First-principles data

crystal; symmetry; case; theory; remark; top optical phonon [cm⁻¹]
Al5P4As; I-4m2, no. 119; -1.2% uniaxial strain along [100]; PBEsol; without LO-TO splitting; 471
Cs3SO4F; P-43m, no. 215; -; HSE06; without LO-TO splitting; 1109